rSCAN predicts that a neutral magnesium vacancy (V_Mg) in MgCd2HgS4 (P3m1) (32 atoms per supercell, pure elements as reference) (remark: doubtful: it includes the strain energy of another functional's geometry) has an energy of formation of 6.2 eV.
r2SCAN gives a neutral Hf-on-In antisite in HfFeRhIn (F-43m) (32-atom cell, from the pure elements) an energy of formation of -0.4 eV.
SevenNet-l3i5 (machine-learned potential) gives a neutral scandium vacancy (V_Sc) in Mg2ScZn (F-43m) (32 atoms per supercell, pure elements as reference) an energy of formation of 0.0 eV.
optB88-vdW predicts that a neutral molybdenum vacancy (V_Mo) (site 3 of 5) in WMo11 (Immm) (24-atom host supercell, Mo-rich regime) (remark: doubtful: it includes the strain energy of another functional's geometry) has an energy of formation of 2.8 eV.
PET-OMAD-S (machine-learned potential) predicts that a neutral platinum vacancy (V_Pt) in ScHfPtPd (F-43m) (32 atoms per supercell, pure elements as reference) has an energy of formation of 3.0 eV.
r2SCAN gives a neutral Ta vacancy in TiTaB3 (Cmcm) (50-atom cell, from the pure elements) an energy of formation of 4.8 eV.
PBEsol predicts that a neutral aluminum-on-rhodium antisite defect (Al_Rh) (site 3 of 5) in Rh14CuAl (P4/mmm) (32 atoms per supercell, pure elements as reference) has an energy of formation of -1.6 eV.
OFR2 gives a neutral hafnium-on-zirconium antisite defect (Hf_Zr) in HfZrCTe (P-3m1) (32 atoms per supercell, pure elements as reference) (remark: doubtful: it includes the strain energy of another functional's geometry) an energy of formation of 0.2 eV.
HSE06 predicts that the neutral boron interstitial (B_i) in Ba7Bi3O2 (I4/mmm) (24 atoms per supercell, pure elements as reference) (remark: doubtful: it includes the strain energy of another functional's geometry) has an energy of formation of 2.0 eV.
LDA gives a neutral magnesium vacancy (V_Mg) in Mg2Ni3B (R-3m) (24 atoms per supercell, pure elements as reference) (remark: doubtful: it includes the strain energy of another functional's geometry) an energy of formation of 1.8 eV.
r2SCAN predicts that a neutral niobium-on-tantalum antisite defect (Nb_Ta) in TaNb7N4 (P3m1) (48 atoms per supercell, pure elements as reference) has an energy of formation of 0.0 eV.
r2SCAN gives the neutral nitrogen interstitial (N_i) in CsCl-type CaPd (32-atom host supercell, Ca-rich regime) an energy of formation of -0.3 eV.
MACE-MPA-0 (machine-learned potential) gives a neutral oxygen vacancy (V_O) (site 1 of 5) in SiO2 (Cmc2_1) (24-atom host supercell, O-rich regime) an energy of formation of 5.5 eV.
BEEF-vdW predicts that the neutral hydrogen interstitial (H_i) in IrPt3 (Pm-3m) (32-atom host supercell, Ir-rich regime) (remark: doubtful: it includes the strain energy of another functional's geometry) has an energy of formation of 1.0 eV.
PET-OMAD-S (machine-learned potential) gives the neutral boron interstitial (B_i) in LaRhSn3 (I4mm) (25 atoms per supercell, pure elements as reference) an energy of formation of 1.6 eV.
HSE06 gives the neutral nitrogen interstitial (N_i) in Ni3InSn5 (P6/mmm) (27 atoms per supercell, pure elements as reference) (remark: doubtful: it includes the strain energy of another functional's geometry) an energy of formation of 1.6 eV.
HSE06 predicts that a neutral chromium vacancy (V_Cr) in Mo3Cr (Pm-3n) (32-atom host supercell, Mo-rich regime) (remark: doubtful: it includes the strain energy of another functional's geometry) has an energy of formation of 4.0 eV.
HSE06 predicts that a neutral strontium vacancy (V_Sr) (site 1 of 2) in Sr2NiGe (R3m) (28 atoms per supercell, pure elements as reference) (remark: doubtful: it includes the strain energy of another functional's geometry) has an energy of formation of 2.2 eV.
r2SCAN gives a neutral germanium vacancy (V_Ge) (site 1 of 2) in Si4CGe3 (P-4m2) (64 atoms per supercell, pure elements as reference) an energy of formation of 2.0 eV.
HSE06 gives a neutral scandium vacancy (V_Sc) in Sc3ZnO (Pm-3m) (40 atoms per supercell, pure elements as reference) (remark: doubtful: it includes the strain energy of another functional's geometry) an energy of formation of 1.2 eV.
LDA predicts that a neutral Se interstitial in In3SbSe2 (I4/mmm) (30-atom cell, from the pure elements) (remark: doubtful: it includes the strain energy of another functional's geometry) has an energy of formation of 1.1 eV.
HSE06 predicts that the neutral boron interstitial (B_i) in RuIr6Ga (P4/mmm) (32 atoms per supercell, pure elements as reference) (remark: doubtful: it includes the strain energy of another functional's geometry) has an energy of formation of -0.2 eV.
rMS-RPBEl predicts that the neutral lithium interstitial (Li_i) in Ca6GeO8 (Fm-3m) (30 atoms per supercell, pure elements as reference) (remark: doubtful: it includes the strain energy of another functional's geometry) has an energy of formation of 0.1 eV.
LDA predicts that a neutral Zr interstitial in Zr6MnIn2 (P-62m) (27-atom cell, from the pure elements) (remark: doubtful: it includes the strain energy of another functional's geometry) has an energy of formation of 2.0 eV.